DFT results

When a C atom (bonded to 2 N and C; one of 2 alike) of gaseous (N,N'-diisopropylacetamidinato)copper dimer ([Cu(iPr-amd)]2) (molecule in isolation) is calculated with HSE06 ΔSCF on r²SCAN+rVV10 geometries (remark: its lab check passed, but lacked some of these elements), the C 1s ionization potential (IP, relative to vacuum, aligned to one experimental line) is 291.59 eV and the C 1s CLS relative to C coordinated to 4 H in an isolated CH4 molecule is 0.75 eV.
When C2H6 adsorbed on α-cristobalite SiO2(101) with 4.9 Si-CH3 per nm² (coverage 0.61 × 10¹⁴ cm⁻², molecular state) is calculated with r²SCAN+rVV10, the shortest intermolecular-type (nonbonded) H···H distance, adsorbed species to surface is 2.29 Å, the largest Δd(C-H) on adsorption is 0.002 Å and the largest C-C bond length change, adsorbed minus free molecule is 0.000 Å.
When Au_5 on ML 1T-HfS2 (minimum-energy configuration found, non-reacted with the surface) is calculated with r²SCAN+rVV10 (remark: this method missed its lab check), the energy per atom relative to the bulk metal is 1.37 eV, the per-atom atomization energy of the supported cluster, to free atoms and the bare surface is 2.45 eV and the dissociation energy into adsorbed 3-atom and 2-atom clusters is 1.60 eV.
When migration of the O interstitial in Os (P63/mmc, no. 194) (direction of minimum diffusivity, lying in the (001) plane) is calculated with r²SCAN+rVV10 + harmonic transition-state theory on rescaled r²SCAN geometries and vibrations (remark: the same calculation in r2SCAN missed its lab check on diffusivities; most of the impurity would be trapped at vacancies, so a measured diffusivity would be lower; reaching this path from the most stable site may cost more), the log10 of the diffusion coefficient in m²/s at 100 °C is -37.4, the log10 of the diffusion coefficient in m²/s at 400 °C is -23.5, the log10 of the diffusion coefficient in m²/s at 800 °C is -17.0, the apparent activation energy of the diffusion coefficient at 400 °C is 2.32 eV and the log10 of the diffusion pre-exponential factor D_0 (m²/s) at 400 °C is -6.1.
We ran r²SCAN+rVV10 on an isolated slab with 6 metal-atom layers built from bulk ferroelectric Pca21 HfO2 in the (001) orientation (polar axis ∥ c, per 1×2 cell of 52 Å²: 2 OH⁻ on the positive face, 2 H⁺ on the negative face, 1 Ba-for-Hf substitutions, 1 O vacancy, with Ba in the surface cation layer at the positive end of the polarization) (remark: not checked against measurements; sensitive to the arrangement of H; the k-mesh can miss a band edge) and found that its ionization energy (IE) of the surface toward which the polarization points is 6.71 eV, its ionization potential of the negatively polarized surface is 5.40 eV, its electron affinity E_vac − E_C on the side with positive bound polarization charge is 2.95 eV, its P− surface electron affinity is 1.65 eV and its calculated band gap (counting any surface states) is 3.76 eV.
When an ordered monolayer of the alkene C8H8 (Si-H* + R-CH=CH2 → Si-CH2CH2R*, R = phenyl) on H-terminated Si(111) (one H per surface Si atom) (5.21 molecules/nm², 2 per cell) is calculated with r²SCAN+rVV10 on rev-vdW-DF2 geometries (remark: this kind of calculation missed its lab check; such changes were mostly too negative), the vacuum level shift ΔE_vac on coating, excluding band bending is -0.70 eV.
When the reaction Si-O + HBr → Si-Br + H-O of one molecule with one Si-O bond in organosilicate glass (SiCOH) with CH2 as a quarter of its bridges (modelled as Si32C16O48H32) (mean over 3 typical bonds) is calculated with r²SCAN+rVV10 (remark: barely checked against measurements; the glass is a bond-switching model; probably about 0.2 eV too low, to judge by coupled cluster on molecules; at some sites the attacked bond doesn't fully break), the energy of the activated complex relative to the free gas and the bare glass is 1.50 eV and the reaction barrier measured from the molecule's most stable state beside the bond is 1.44 eV.
When a gallium dangling bond back-bonded to three nitrogen atoms near the interface of SiO2 on polar GaN faces (0.7 Å into the GaN from interface 1, the Ga face, (0001), of GaN against SiO2, total charge 0, reaction: Ga-H + H2O → Ga-OH + H2) is calculated with DFT-r2SCAN (remark: one path at one site in one model; an end point may not be fully relaxed; more than one step, with one saddle converged; the path dips below its end; only H's modes are counted, with one too many at the saddle; not checked against measurements), the ΔZPE of the forward barrier for H is -0.018 eV, the ZPE correction to E_a,fwd with D in place of H is -0.013 eV, the ZPE correction to the reverse activation energy (H) is 0.064 eV, the zero-point correction to the reverse barrier with deuterium is 0.046 eV, the zero-point vibrational energy (ZPVE) correction to the energy of reaction, with H is -0.082 eV and the ZPE correction to the reaction energy (D) is -0.058 eV.
We ran r²SCAN+rVV10 on a shorted capacitor of wurtzite Al0.67Sc0.33N (0001) between Al(111) electrodes (12 cation planes thick, ordered alloy with zigzag chains of the rarer cation, fcc Al strained to fit the film, abrupt single-domain model, at the interface that the polarization points toward) (remark: not checked against measurements; an electrode reconstructed) and found that its d_int (last cation plane of the film to first plane of the electrode) is 2.70 Å, its corrugation of the electrode plane nearest the film is 0.08 Å, its Bader charge per unit area of the electrode half nearer the interface is -2.95 e/nm², its ⟨q_Bader⟩ of the film's outermost N atoms is -2.24 e and its maximum protrusion of film nitrogen beyond the film's outermost cations is -0.52 Å.
When the step in which adsorbed Al(C2H5)3 and adsorbed RhF6 react to give adsorbed Al(C2H5)3F and adsorbed RhF5 on Al/Rh-terminated RhAl(110) is calculated with r²SCAN+rVV10//rev-vdW-DF2 (remark: this method puts whole depositions too far uphill; a bond is so stretched that an adsorbate may be little more than its pieces), the energy of reaction with all species adsorbed separately is -4.23 eV.
When gaseous Nb(NMe2)⁻ (anion of: (dimethylamido)niobium) is calculated with ωB97M-V//ωB97X-D3(BJ), the spin degeneracy of the electronic ground state is 4.
We ran r²SCAN+rVV10 on a C atom (bonded to 3 H and C) of intact adsorbed EtCOOH on pristine TiN (100) facet (adsorbed at a surface density of 0.86 × 10¹⁴ per cm²) (remark: at best metastable, as a reacted form is lower) and found that its length of the C–H bond is 1.09 Å, its C-C bond distance is 1.52 Å and its perpendicular height above the outermost heavy atom of the adsorbate-free substrate is 4.7 Å.
We ran rev-vdW-DF2 on WCl5 adsorbed on bare Rh(111) (coverage 1.01 per nm², intact) (remark: the same calculation in r2SCAN+rVV10 missed its lab check; the clean slab may have lower forms; at best metastable, as a reacted form is lower in r2SCAN+rVV10) and found that its adsorption energy, negative when adsorption is favourable is -4.02 eV.
When the breaking of the Y-O bond by HF(aq) in yttrium silicate modeled as the cluster Y(OH)2(H2O)-OSi(OH)3 (1 M etchant, 3 more waters treated explicitly, bond from the metal to the incoming group forms first) is calculated with ωB97M-V/SMD//B3LYP-D4 (remark: this method missed its lab check; the metal has fewer neighbors than in many solids, so may react far more easily than its film; the metal may hold too few waters; ωB97M-V's barriers on metals are below measured ones; forms with a further bridge, which can be much lower, were left out), the gas-phase electronic component of the free-energy barrier at 25 °C is -9.8 kJ mol⁻¹, the continuum solvation correction ΔΔG_solv to the free-energy barrier at 25 °C is 53.8 kJ mol⁻¹, the ΔZPVE term in ΔG‡ (25 °C) is -1.6 kJ mol⁻¹, the thermal enthalpy term ΔH‡_therm of the Gibbs energy of activation at 25 °C is -5.0 kJ mol⁻¹ and the −TΔS contribution to ΔG‡ at 25 °C is 8.8 kJ mol⁻¹.
We ran DFT-HSE06 on interstitial hydrogen near the interface between HfO2 and Si(001) (0.6 Å into the Si from interface 1, the upper (001) face of Si against HfO2, bonded to 1 O at charge +1, bonded to 1 Hf + 1 Si at charge -1) (remark: one site in one model; one charge is only metastable; its depth differs with its charge; this method missed its lab check) and found that its defect level (+1/-1) above E_V of a-HfO2 is 3.52 eV and its (+1/-1) charge transition level below the CBM of amorphous HfO2 is 2.04 eV.
When an Y-on-Ti substitution (Y_Ti) in antiferrodistortive TiSrO3 (charge -1, atom: Ti with 6 O at 1.85 to 2.01 Å, 3.9 Å from the defect) is calculated with DFT-r2SCAN, the ground-state Bader charge of Ti is 2.29 e and the Ti Bader charge variation ΔQ with respect to the perfect lattice is 0.00 e.
When Al13Os4 (C2/m, no. 12) (crystal structure from r²SCAN, cell edges b, c, a in order of increasing length) is calculated with r²SCAN+SOC + Boltzmann transport with a constant mean free path (remark: the same calculation in r2SCAN missed its lab check; so anisotropic that a polycrystal's value can lie far from the mean), the 295 K ordinary Hall coeff. (low field, avg. over directions, − for electrons, + for holes) is 6.63 ×10⁻¹⁰ m³/C.
We ran optB88-vdW on SiH2(NEt2)2 adsorbed on bare C54-TiSi2(001) (coverage 0.64 × 10¹⁴ cm⁻², molecular state) (remark: partly dissociated, with a bond stretched by over 18%; the thin slab distorts; the surface is metastable, as it has a lower form) and found that its shortest N-Ti bond length between adsorbate and surface is 2.21 Å.
When a C-on-Al substitution (C_Al) in sapphire (Al2O3) (charge +3, spin 1, about C1 symmetry, nucleus: Al with 6 O at 1.83 to 1.99 Å, 1.85 Å from the atom with the most spin) is calculated with DFT-HSE06 (remark: the sign means little, as η is near 1), the ²⁷Al C_Q is -2.46 MHz and the asymmetry parameter of the electric-field-gradient (EFG) tensor is 0.99.
We ran DFT-r2SCAN on a metal with a share of the trapped electrons at interstitial H (charge -1; with two electrons trapped on metals) in In-Ga-Zn oxide (amorphous, 1:3:6 metal atomic ratio) (remark: such values missed their lab check; a learned potential made the glass; some sites include a lasting rearrangement of the glass; most sites are probably less stable than at charge +1) and found that its mean absolute ⁷¹Ga NQCC (C_Q) across 5 sites where that atom is Ga is 21.0 MHz, its minimum absolute ⁷¹Ga quadrupolar coupling constant C_Q among 5 sites where that atom is Ga is 17.1 MHz, its upper end of the range of unsigned ⁷¹Ga quadrupole couplings C_Q at 5 such gallium sites is 24.3 MHz and its 1σ spread in the absolute ⁷¹Ga quadrupole coupling constant C_Q across 5 sites where the atom is Ga is 3.0 MHz.
We ran DD-r²SCAN on the O-F pair (O_i–F_C) in 4H-SiC (P63mc, no. 186) (most stable geometry for each charge state) (remark: not checked against measurements) and found that its defect relaxation volume for q = 0 is 10.6 Å^3, its formation energy sensitivity to equibiaxial tensile strain in the (001) plane for the defect with charge 0, ∂E_form/∂ε is -311 meV/%, its strain sensitivity of the defect formation energy under [100] uniaxial tensile stress, signed minimum over orientations (q = 0) is -146 meV/% and its strain sensitivity of the defect formation energy under [100] uniaxial tensile stress, signed maximum over orientations (q = 0) is -81 meV/%.
When an In atom (with a share of the trapped electrons; neighbours O at 2.11, 2.14, 2.15, 2.31 and 2.51 Å; nearest metal In at 2.92 Å; 2.91 Å from the defect) at interstitial H (charge -1; as a hydroxyl; nearest metals Ga at 2.4 Å, Zn at 2.6 Å, In at 2.8 Å, In at 2.9 Å and Ga at 3.2 Å) in In-Ga-Zn oxide (amorphous, 1:4:1 metal atomic ratio) is calculated with DFT-r2SCAN (remark: not checked against measurements; a learned potential made the glass; metals trap two of the electrons, and in HSE06 such forms are almost never as stable as charge +1; without the cell's charged background, about 0.2 eV higher per unit of positive charge; with the core hole its sign may differ), the initial-state In 1s core-level shift (CLS) from the mean In binding energy in the defect-free film is -0.08 eV and the initial-state In 1s core-level binding energy shift relative to the same atom in the defect-free structure is -0.27 eV.
We ran TASK on r²SCAN geometries on InGaZnO4 (R3m) containing 3.1×10²¹ cm⁻³ of Zr_Ga defects (25% of Ga sites) (Ga and Zn on separate crystal planes, periodically arranged neutral dopants, cell fixed to the undoped r2SCAN one, spin-orbit interaction omitted) (remark: not checked against measurements; the Fermi level is uncertain) and found that its Fermi level relative to the conduction band minimum is 1.835 eV.
When wurtzite AlN doped with 25% La on the cation sites, with the dopants aligned in continuous columns along the c axis (fully relaxed Al36La12N48 supercell) is calculated with DFT-PBEsol, the longitudinal sound velocity v_33^D is 8.13 km s⁻¹.